First-principles data

formula; case; functional; remark; mean energy of the second-lowest Hf d level in the conduction band (above the valence band edge) [eV]; bottom of the second-lowest Hf d level in the conduction band (above the valence band edge) [eV]; top of the second-lowest Hf d level in the conduction band (above the valence band edge) [eV]; filling of the second-lowest Hf d level in the conduction band [%]; share on Hf of the second-lowest Hf d level in the conduction band [%]
heavily hafnium-doped GaN (P63mc, 6.25% of the gallium replaced, 2.7×10²¹ dopant atoms/cm³); periodic array of neutral dopants, at the undoped r2SCAN lattice, no spin-orbit coupling; HSE06 on r2SCAN geometries; not checked against measurements; 5.40; 5.03; 5.57; 0.0; 48